| Crystal | System | Functional | Remark | Result |
|---|---|---|---|---|
| interstitially incorporated Tl in amorphous SiO2 | defect charge 0, energetically preferred site of each cell, arithmetic mean over cells | HSE06 on r2SCAN geometries | not checked against measurements; a learned potential made the glass | E_sol (ref. free Tl atom) 0.01 eV |
| breaking of the Si-O bond of SiH3-OH with HF as the aqueous etchant | 3 additional explicit water molecules, 1 M etchant, associative mechanism | ωB97M-V/C-PCM//B3LYP-D4 | this method missed its lab check; no saddle was found, so a constrained structure stands in for it | G(TS3, Si-O breaking) − ΣG(isolated reactants) at 25 °C 11.1 kJ mol⁻¹ |
| OH-terminated amorphous Al2O3 (7.2 OH nm⁻²) | reaction O-H* + MoO2Cl2 → O-MoO2Cl* + HCl at a full inhibitor layer of iodoethane (bound by EtI + H* → C2H5* + HI; 4.5 per nm²), 10 Pa gas pressure, 1.11 nm² cell | transition-state theory on rev-vdW-DF2//r2SCAN+rVV10 | not checked against measurements; a higher saddle may lie on the way; an unconfirmed saddle; one patch of a glass that a learned potential made; the slab has a lower form; with estimated vibrations | Arrhenius activation energy at 400 °C, relative to the adsorbed state 0.51 eV; log10(k/s⁻¹) from the adsorbed state at 400 °C 9.4; base-10 logarithm of the reverse rate coefficient in s⁻¹ at 400 °C 12.6; base-10 logarithm of the reactive sticking coefficient, 400 °C -2.9 |
| CH3NH(a) → CH3N(a) + H(a) on the Si-terminated (111) face of NiSi2 | - | RPBE//rev-vdW-DF2 | - | activation barrier relative to the adsorbed reactant 1.81 eV |